Calculated properties

At the r2SCAN+rVV10 level, a surface As atom (bonded to Ga and 2 In, and to Si of the adsorbate; 0.4 Å below the adsorbate-free surface's top heavy atom) beside reacted SiH2I2 (split into H2ISi (on As) and I (on In)) on bare, unpassivated (110) In0.5Ga0.5As (coverage 0.69 per nm²) (remark: the alloy is an ordered stand-in; other products may be lower) shows a bond distance R(As–Ga) of 2.47 Å, a shortest As–In bond length of 2.67 Å, a longest As–In bond length of 2.75 Å and an As–Si bond length to the adsorbate of 2.33 Å.